Calculated properties

- cubic dititanium carbide, under biaxial strain of -1.5% in the (001) plane: DFT-r2SCAN ρ_calc 4.514 g cm⁻³, average nearest-neighbor distance 2.093 Å, shortest C nearest-neighbour distance 2.093 Å, longest center-to-vertex distance in the C coordination polyhedron 2.116 Å, out-of-plane strain ε_⊥ for the (001) orientation 1.775 %
- InGaPSb (P3m1), under biaxial strain of +2% in the (0001) plane: PET-MAD-S 1.6 (machine-learned potential) (remark: without LO-TO splitting) maximum zone-center phonon frequency (no LO-TO splitting) 303 cm^-1
- PdCo2Ni (P21/m): DFT-PBE net spin moment 1.10 μB per atom
- PtAs (P63/mmc): PET-OMat-S (machine-learned potential) shear modulus (VRH average) 16.17 GPa, Young's modulus (Voigt–Reuss–Hill average) 46.70 GPa, maximum zone-centre vibrational frequency of the computational cell 199.7 cm^-1, ν_VRH 0.445
- Si2GeO6 (C222), +1% biaxial strain in the (010) plane: DFT-r2SCAN V/N 14.6 A^3/atom
- TaNbC2 (P-6m2), at 20 GPa: DFT-PBE min. optical phonon freq. at Γ (imag. as negative) 218.7 cm^-1
- WMoO6 (Imma): DFT-r2SCAN ΔH_f -2.19 eV atom⁻¹
- LaCuNCl (R3m): DFT-PBE (remark: without LO-TO splitting) maximum zone-center phonon frequency (no LO-TO splitting) 637 cm^-1